Calculated properties

Within r2SCAN meta-GGA, K3Tb(PO4)2 (P21/m) is found to have a vibrational Helmholtz free energy at 50 K of 75 meV atom⁻¹, a vibrational Helmholtz free energy at 100 K of 73 meV atom⁻¹, a vibrational Helmholtz free energy at 200 K of 62 meV atom⁻¹, a vibrational Helmholtz free energy at 298 K of 43 meV atom⁻¹, a vibrational Helmholtz free energy at 600 K of -48 meV atom⁻¹ and a vibrational Helmholtz free energy at 1000 K of -222 meV atom⁻¹.
Within r2SCAN meta-GGA, CsB3O5 (P212121) is found to have a vibrational Helmholtz free energy at 50 K of 116 meV atom⁻¹, a vibrational Helmholtz free energy at 100 K of 113 meV atom⁻¹, a vibrational Helmholtz free energy at 200 K of 104 meV atom⁻¹, a vibrational Helmholtz free energy at 298 K of 90 meV atom⁻¹, a vibrational Helmholtz free energy at 600 K of 19 meV atom⁻¹ and a vibrational Helmholtz free energy at 1000 K of -123 meV atom⁻¹.
Within r2SCAN meta-GGA, Zr4Pt2N (Fd-3m) is found to have a vibrational Helmholtz free energy at 50 K of 35 meV atom⁻¹, a vibrational Helmholtz free energy at 100 K of 31 meV atom⁻¹, a vibrational Helmholtz free energy at 200 K of 12 meV atom⁻¹, a vibrational Helmholtz free energy at 298 K of -17 meV atom⁻¹, a vibrational Helmholtz free energy at 600 K of -148 meV atom⁻¹ and a vibrational Helmholtz free energy at 1000 K of -380 meV atom⁻¹.
YF3 (P63/m) was studied in r2SCAN meta-GGA, where its vibrational Helmholtz free energy at 50 K equals 52 meV atom⁻¹, its vibrational Helmholtz free energy at 100 K equals 51 meV atom⁻¹, its vibrational Helmholtz free energy at 200 K equals 41 meV atom⁻¹, its vibrational Helmholtz free energy at 298 K equals 23 meV atom⁻¹, its vibrational Helmholtz free energy at 600 K equals -72 meV atom⁻¹ and its vibrational Helmholtz free energy at 1000 K equals -255 meV atom⁻¹.
RbRa2Ni2F9 (R3m) was studied in r²SCAN+U, where its vibrational Helmholtz free energy at 50 K equals 39 meV atom⁻¹, its vibrational Helmholtz free energy at 100 K equals 36 meV atom⁻¹, its vibrational Helmholtz free energy at 200 K equals 19 meV atom⁻¹, its vibrational Helmholtz free energy at 298 K equals -7 meV atom⁻¹, its vibrational Helmholtz free energy at 600 K equals -129 meV atom⁻¹ and its vibrational Helmholtz free energy at 1000 K equals -349 meV atom⁻¹.
CaNb3O6 (Immm) was studied in r2SCAN meta-GGA, where its vibrational Helmholtz free energy at 50 K equals 65 meV atom⁻¹, its vibrational Helmholtz free energy at 100 K equals 64 meV atom⁻¹, its vibrational Helmholtz free energy at 200 K equals 56 meV atom⁻¹, its vibrational Helmholtz free energy at 298 K equals 41 meV atom⁻¹, its vibrational Helmholtz free energy at 600 K equals -42 meV atom⁻¹ and its vibrational Helmholtz free energy at 1000 K equals -207 meV atom⁻¹.
Ni2PdF8 (C2/m) was studied in r²SCAN+U, where its vibrational Helmholtz free energy at 50 K equals 56 meV atom⁻¹, its vibrational Helmholtz free energy at 100 K equals 54 meV atom⁻¹, its vibrational Helmholtz free energy at 200 K equals 44 meV atom⁻¹, its vibrational Helmholtz free energy at 298 K equals 25 meV atom⁻¹, its vibrational Helmholtz free energy at 600 K equals -70 meV atom⁻¹ and its vibrational Helmholtz free energy at 1000 K equals -254 meV atom⁻¹.
Hf2TiC3 (P-3m1) was studied in r2SCAN meta-GGA, where its vibrational Helmholtz free energy at 50 K equals 71 meV atom⁻¹, its vibrational Helmholtz free energy at 100 K equals 70 meV atom⁻¹, its vibrational Helmholtz free energy at 200 K equals 62 meV atom⁻¹, its vibrational Helmholtz free energy at 298 K equals 48 meV atom⁻¹, its vibrational Helmholtz free energy at 600 K equals -32 meV atom⁻¹ and its vibrational Helmholtz free energy at 1000 K equals -193 meV atom⁻¹.
Within r2SCAN meta-GGA, Sr2Cu2CoO2S2 (I4/mmm) is found to have a vibrational Helmholtz free energy at 50 K of 37 meV atom⁻¹, a vibrational Helmholtz free energy at 100 K of 33 meV atom⁻¹, a vibrational Helmholtz free energy at 200 K of 15 meV atom⁻¹, a vibrational Helmholtz free energy at 298 K of -14 meV atom⁻¹, a vibrational Helmholtz free energy at 600 K of -142 meV atom⁻¹ and a vibrational Helmholtz free energy at 1000 K of -371 meV atom⁻¹.
Within r2SCAN meta-GGA, MnP-type ZrTe (Pnma) is found to have a vibrational Helmholtz free energy at 50 K of 25 meV atom⁻¹, a vibrational Helmholtz free energy at 100 K of 21 meV atom⁻¹, a vibrational Helmholtz free energy at 200 K of -1 meV atom⁻¹, a vibrational Helmholtz free energy at 298 K of -34 meV atom⁻¹, a vibrational Helmholtz free energy at 600 K of -179 meV atom⁻¹ and a vibrational Helmholtz free energy at 1000 K of -431 meV atom⁻¹.
BaAg2S2 (P-3m1) was studied in r2SCAN meta-GGA, where its vibrational Helmholtz free energy at 50 K equals 21 meV atom⁻¹, its vibrational Helmholtz free energy at 100 K equals 14 meV atom⁻¹, its vibrational Helmholtz free energy at 200 K equals -14 meV atom⁻¹, its vibrational Helmholtz free energy at 298 K equals -54 meV atom⁻¹, its vibrational Helmholtz free energy at 600 K equals -219 meV atom⁻¹ and its vibrational Helmholtz free energy at 1000 K equals -497 meV atom⁻¹.
La3AgSiSe7 (P63) was studied in r2SCAN meta-GGA, where its vibrational Helmholtz free energy at 50 K equals 26 meV atom⁻¹, its vibrational Helmholtz free energy at 100 K equals 21 meV atom⁻¹, its vibrational Helmholtz free energy at 200 K equals -3 meV atom⁻¹, its vibrational Helmholtz free energy at 298 K equals -38 meV atom⁻¹, its vibrational Helmholtz free energy at 600 K equals -189 meV atom⁻¹ and its vibrational Helmholtz free energy at 1000 K equals -448 meV atom⁻¹.
RbSc(SeO3)2 (P63mc) was studied in r2SCAN meta-GGA, where its vibrational Helmholtz free energy at 50 K equals 61 meV atom⁻¹, its vibrational Helmholtz free energy at 100 K equals 58 meV atom⁻¹, its vibrational Helmholtz free energy at 200 K equals 44 meV atom⁻¹, its vibrational Helmholtz free energy at 298 K equals 23 meV atom⁻¹, its vibrational Helmholtz free energy at 600 K equals -81 meV atom⁻¹ and its vibrational Helmholtz free energy at 1000 K equals -274 meV atom⁻¹.
hexagonal MnTe was studied in r²SCAN+rVV10, where its vibrational Helmholtz free energy at 50 K equals 20 meV atom⁻¹, its vibrational Helmholtz free energy at 100 K equals 13 meV atom⁻¹, its vibrational Helmholtz free energy at 200 K equals -13 meV atom⁻¹, its vibrational Helmholtz free energy at 298 K equals -52 meV atom⁻¹, its vibrational Helmholtz free energy at 600 K equals -215 meV atom⁻¹ and its vibrational Helmholtz free energy at 1000 K equals -490 meV atom⁻¹.
Within r2SCAN meta-GGA, zavaritskite (BiOF) (P4/nmm) is found to have a vibrational Helmholtz free energy at 50 K of 38 meV atom⁻¹, a vibrational Helmholtz free energy at 100 K of 35 meV atom⁻¹, a vibrational Helmholtz free energy at 200 K of 17 meV atom⁻¹, a vibrational Helmholtz free energy at 298 K of -11 meV atom⁻¹, a vibrational Helmholtz free energy at 600 K of -137 meV atom⁻¹ and a vibrational Helmholtz free energy at 1000 K of -363 meV atom⁻¹.
Within r2SCAN meta-GGA, wollastonite (CaSiO3) (P-1) is found to have a vibrational Helmholtz free energy at 50 K of 85 meV atom⁻¹, a vibrational Helmholtz free energy at 100 K of 84 meV atom⁻¹, a vibrational Helmholtz free energy at 200 K of 77 meV atom⁻¹, a vibrational Helmholtz free energy at 298 K of 63 meV atom⁻¹, a vibrational Helmholtz free energy at 600 K of -11 meV atom⁻¹ and a vibrational Helmholtz free energy at 1000 K of -162 meV atom⁻¹.
rock-salt BaSe (Fm-3m) was studied in r²SCAN+rVV10, where its vibrational Helmholtz free energy at 50 K equals 17 meV atom⁻¹, its vibrational Helmholtz free energy at 100 K equals 10 meV atom⁻¹, its vibrational Helmholtz free energy at 200 K equals -20 meV atom⁻¹, its vibrational Helmholtz free energy at 298 K equals -61 meV atom⁻¹, its vibrational Helmholtz free energy at 600 K equals -232 meV atom⁻¹ and its vibrational Helmholtz free energy at 1000 K equals -520 meV atom⁻¹.
Ba4PbCl10 (R-3m) was studied in r²SCAN+rVV10, where its vibrational Helmholtz free energy at 50 K equals 22 meV atom⁻¹, its vibrational Helmholtz free energy at 100 K equals 15 meV atom⁻¹, its vibrational Helmholtz free energy at 200 K equals -11 meV atom⁻¹, its vibrational Helmholtz free energy at 298 K equals -48 meV atom⁻¹, its vibrational Helmholtz free energy at 600 K equals -207 meV atom⁻¹ and its vibrational Helmholtz free energy at 1000 K equals -478 meV atom⁻¹.
Sb4Se3S3 (Pmc21) was studied in r²SCAN+rVV10, where its vibrational Helmholtz free energy at 50 K equals 25 meV atom⁻¹, its vibrational Helmholtz free energy at 100 K equals 19 meV atom⁻¹, its vibrational Helmholtz free energy at 200 K equals -6 meV atom⁻¹, its vibrational Helmholtz free energy at 298 K equals -41 meV atom⁻¹, its vibrational Helmholtz free energy at 600 K equals -195 meV atom⁻¹ and its vibrational Helmholtz free energy at 1000 K equals -458 meV atom⁻¹.
Within r2SCAN meta-GGA, MgGeAs2 (I-42d) is found to have a vibrational Helmholtz free energy at 50 K of 35 meV atom⁻¹, a vibrational Helmholtz free energy at 100 K of 31 meV atom⁻¹, a vibrational Helmholtz free energy at 200 K of 13 meV atom⁻¹, a vibrational Helmholtz free energy at 298 K of -15 meV atom⁻¹, a vibrational Helmholtz free energy at 600 K of -143 meV atom⁻¹ and a vibrational Helmholtz free energy at 1000 K of -373 meV atom⁻¹.
Within r2SCAN meta-GGA, MgS (P63mc) is found to have a vibrational Helmholtz free energy at 50 K of 46 meV atom⁻¹, a vibrational Helmholtz free energy at 100 K of 44 meV atom⁻¹, a vibrational Helmholtz free energy at 200 K of 31 meV atom⁻¹, a vibrational Helmholtz free energy at 298 K of 10 meV atom⁻¹, a vibrational Helmholtz free energy at 600 K of -97 meV atom⁻¹ and a vibrational Helmholtz free energy at 1000 K of -296 meV atom⁻¹.
TlAgTe (Pnma) was studied in r²SCAN+rVV10, where its vibrational Helmholtz free energy at 50 K equals 9 meV atom⁻¹, its vibrational Helmholtz free energy at 100 K equals -4 meV atom⁻¹, its vibrational Helmholtz free energy at 200 K equals -46 meV atom⁻¹, its vibrational Helmholtz free energy at 298 K equals -100 meV atom⁻¹, its vibrational Helmholtz free energy at 600 K equals -310 meV atom⁻¹ and its vibrational Helmholtz free energy at 1000 K equals -650 meV atom⁻¹.
schafarzikite-type MnSb2O4 was studied in r²SCAN+U, where its vibrational Helmholtz free energy at 50 K equals 56 meV atom⁻¹, its vibrational Helmholtz free energy at 100 K equals 53 meV atom⁻¹, its vibrational Helmholtz free energy at 200 K equals 39 meV atom⁻¹, its vibrational Helmholtz free energy at 298 K equals 17 meV atom⁻¹, its vibrational Helmholtz free energy at 600 K equals -88 meV atom⁻¹ and its vibrational Helmholtz free energy at 1000 K equals -283 meV atom⁻¹.
Bi2Fe4O9 (Pbam) was studied in r²SCAN+U, where its vibrational Helmholtz free energy at 50 K equals 61 meV atom⁻¹, its vibrational Helmholtz free energy at 100 K equals 59 meV atom⁻¹, its vibrational Helmholtz free energy at 200 K equals 48 meV atom⁻¹, its vibrational Helmholtz free energy at 298 K equals 29 meV atom⁻¹, its vibrational Helmholtz free energy at 600 K equals -65 meV atom⁻¹ and its vibrational Helmholtz free energy at 1000 K equals -247 meV atom⁻¹.
Within r2SCAN meta-GGA, Er2CuB4O10 (P21/c) is found to have a vibrational Helmholtz free energy at 50 K of 102 meV atom⁻¹, a vibrational Helmholtz free energy at 100 K of 101 meV atom⁻¹, a vibrational Helmholtz free energy at 200 K of 96 meV atom⁻¹, a vibrational Helmholtz free energy at 298 K of 86 meV atom⁻¹, a vibrational Helmholtz free energy at 600 K of 25 meV atom⁻¹ and a vibrational Helmholtz free energy at 1000 K of -106 meV atom⁻¹.
LiAuI4 (P21/c) was studied in r²SCAN+rVV10, where its vibrational Helmholtz free energy at 50 K equals 17 meV atom⁻¹, its vibrational Helmholtz free energy at 100 K equals 8 meV atom⁻¹, its vibrational Helmholtz free energy at 200 K equals -24 meV atom⁻¹, its vibrational Helmholtz free energy at 298 K equals -68 meV atom⁻¹, its vibrational Helmholtz free energy at 600 K equals -247 meV atom⁻¹ and its vibrational Helmholtz free energy at 1000 K equals -544 meV atom⁻¹.
Within r2SCAN meta-GGA, KRhF6 (R-3) is found to have a vibrational Helmholtz free energy at 50 K of 50 meV atom⁻¹, a vibrational Helmholtz free energy at 100 K of 46 meV atom⁻¹, a vibrational Helmholtz free energy at 200 K of 29 meV atom⁻¹, a vibrational Helmholtz free energy at 298 K of 4 meV atom⁻¹, a vibrational Helmholtz free energy at 600 K of -113 meV atom⁻¹ and a vibrational Helmholtz free energy at 1000 K of -326 meV atom⁻¹.
BaZnS2 (Pnma) was studied in r²SCAN+rVV10, where its vibrational Helmholtz free energy at 50 K equals 30 meV atom⁻¹, its vibrational Helmholtz free energy at 100 K equals 25 meV atom⁻¹, its vibrational Helmholtz free energy at 200 K equals 4 meV atom⁻¹, its vibrational Helmholtz free energy at 298 K equals -28 meV atom⁻¹, its vibrational Helmholtz free energy at 600 K equals -168 meV atom⁻¹ and its vibrational Helmholtz free energy at 1000 K equals -414 meV atom⁻¹.
MgGeO3 (P21/m) was studied in r²SCAN+rVV10, where its vibrational Helmholtz free energy at 50 K equals 78 meV atom⁻¹, its vibrational Helmholtz free energy at 100 K equals 77 meV atom⁻¹, its vibrational Helmholtz free energy at 200 K equals 70 meV atom⁻¹, its vibrational Helmholtz free energy at 298 K equals 57 meV atom⁻¹, its vibrational Helmholtz free energy at 600 K equals -19 meV atom⁻¹ and its vibrational Helmholtz free energy at 1000 K equals -172 meV atom⁻¹.
Within r2SCAN meta-GGA, TmPdSn (P-62m) is found to have a vibrational Helmholtz free energy at 50 K of 20 meV atom⁻¹, a vibrational Helmholtz free energy at 100 K of 14 meV atom⁻¹, a vibrational Helmholtz free energy at 200 K of -13 meV atom⁻¹, a vibrational Helmholtz free energy at 298 K of -51 meV atom⁻¹, a vibrational Helmholtz free energy at 600 K of -213 meV atom⁻¹ and a vibrational Helmholtz free energy at 1000 K of -487 meV atom⁻¹.
Within r²SCAN+rVV10, RbAu3S2 (P-3m1) is found to have a vibrational Helmholtz free energy at 50 K of 23 meV atom⁻¹, a vibrational Helmholtz free energy at 100 K of 13 meV atom⁻¹, a vibrational Helmholtz free energy at 200 K of -19 meV atom⁻¹, a vibrational Helmholtz free energy at 298 K of -62 meV atom⁻¹, a vibrational Helmholtz free energy at 600 K of -237 meV atom⁻¹ and a vibrational Helmholtz free energy at 1000 K of -529 meV atom⁻¹.
Ba2SrSc2O6 (I4/mmm) was studied in r2SCAN meta-GGA, where its vibrational Helmholtz free energy at 50 K equals 51 meV atom⁻¹, its vibrational Helmholtz free energy at 100 K equals 49 meV atom⁻¹, its vibrational Helmholtz free energy at 200 K equals 36 meV atom⁻¹, its vibrational Helmholtz free energy at 298 K equals 14 meV atom⁻¹, its vibrational Helmholtz free energy at 600 K equals -90 meV atom⁻¹ and its vibrational Helmholtz free energy at 1000 K equals -287 meV atom⁻¹.